First-principles data

Compound  Symmetry  Functional  Relative energy vs. the R-3c polymorph [meV atom⁻¹]
rhombohedral LiNbO3  R3c  PW91  -25.82